Computed values

DFT (r2SCAN) gives K2Lu4NbO12Ta [Cm] a mean distance from Nb to its 5 nearest neighbours of 1.934 Å and a mean distance from Ta to its 5 nearest neighbours of 1.932 Å.